First-principles data

r2SCAN run on Ge (space group Fd-3m, #227), periodically ordered alloy containing 1 Be_Ge per 16 Ge lattice sites, Ge15Be (F-43m), uncharged cell, pure shear stress on (111) along [11-2], other stresses zero finished: distance between the Ge-Be neighbours that the load stretches most (at 38.5% shear strain) = 2.441 Å, distance between the Ge-Be neighbours that the load stretches most (at 42% shear strain) = 2.490 Å